PBEsol ΔSCF on r²SCAN+rVV10 geometries gives an S atom (in a molecule with no bond to the surface; bonded to H and C) of intact adsorbed PhSH on amorphous SiO2 with 4.1 Si-CH3 per nm² (coverage 0.69 per nm²) (remark: its lab check passed, but had no case like this; one small patch, and a learned potential made the glass) a S 2p3/2 core-electron binding energy (CEBE) from the adsorbate-free substrate's vacuum level on a scale anchored to one measured line of 168.30 eV.